Calculated properties

Within r²SCAN shifted to the HSE06 gap, AuIrS2 in R-3m is found to have a refractive index in the long-wavelength limit of 3.10, an ε_∞ of 9.64, a RI at 589 nm of 3.47, a long-wavelength Δn of 0.126, a birefringence at 589 nm of 0.254 and a direct optical absorption onset E_onset at 1 μm⁻¹ of 2.51 eV.